{"compound": "tetragonal Ti₂CN(110) surface", "space_group": "#123", "system": "slab thickness = 8.6 Å", "method": "PBE", "surface energy γ [J/m²]": 1.35}